crystal  space group  theory  remark  ΔEf [eV atom⁻¹]  measured
Cs2NaNbSe4  I-42m  DFT (PBEsol)  -  -1.04  -
In2LaO6Y  Pmn21  HSE06 hybrid DFT  -  -2.61  -
AgF4La  P4/mmm  PBEsol+D3(BJ)  -  -3.13  -
Cd2MgTe4Zn  Cm  PBEsol+D3  -  -0.44  -
Li3Lu3ZnAg2  P-6  vdW-DF-cx  doubtful: it includes the strain energy of another functional's geometry  -0.13  -
Ge3Se4  Pbam  DFT (PBEsol)  -  -0.18  -
S2Se2Sn5Te  R3m  DFT (PBEsol)  -  -0.42  -
Ca2Pt3Rh  R-3m  DFT (PBEsol)  -  -0.82  -
Pb2S3Se3Ti  P3m1  MACE-MPA-0 (machine-learned potential)  doubtful: it includes the strain energy of another functional's geometry  -0.34  -
BrCdI5InTl  P1  MACE-MPA-0 (machine-learned potential)  -  -0.77  -
GeInPd5  P4/mmm  r2SCAN meta-GGA  -  -0.53  -
MoAg2  R-3m  r2SCAN meta-GGA  -  0.42  -
MoSi4Ti2Zr  Pm  AM05  -  -0.76  -
AgInPdPt  Pmmm  HSE06 hybrid DFT  -  -0.49  -
InN  R3m  r²SCAN+D3(BJ)  -  -0.13  InN (P63mc): formation enthalpy = -4.2 kcal/mol (298 K)
As2Na2Th  P-3m1  TPSS  -  -0.89  -
BrFrI2Na2  Cm  DFT (PBEsol)  -  -1.52  -
CdGa3Sc2  P3m1  HSE06 hybrid DFT  -  -0.52  -
CeCo2P2  I4/mmm  DFT (PBEsol)  -  -1.09  -
CaZnBr2  R-3m  HSE06 hybrid DFT  -  -1.44  -
ordered Ta1.5Nb1.5Pt  Pmm2  r²SCAN+D3(BJ)-ATM  -  -0.46  -
As2BaHfRu  I-4m2  SevenNet-0 (machine-learned potential)  -  -0.87  -
Cr5Se6Ti  P-31m  r2SCAN meta-GGA  doubtful  -0.76  -
Ca2Rh3Zn  R-3m  DFT (PBEsol)  -  -0.44  -
F6RbSb  Fm-3m  HSE06 hybrid DFT  -  -2.66  -
Cd2STe3Zn2  Pm  OFR2  doubtful: it includes the strain energy of another functional's geometry  -0.48  -
CsGaTe2  C2/c  vdW-DF3-opt2  -  -0.74  -
ordered GeSe0.75S0.25  Pm  rVV10  -  -0.30  -
N2SSc4Sn  P-6m2  PET-MAD-S 1.6 (machine-learned potential)  -  -1.79  -
CdGeO4Zn  Imma  DFT (PBEsol)  -  -1.40  -
Ag2MnS4Sn  I-42m  MACE-MPA-0 (machine-learned potential)  -  -0.16  -
HgLiRbTe  F-43m  r2SCAN meta-GGA  -  -0.70  -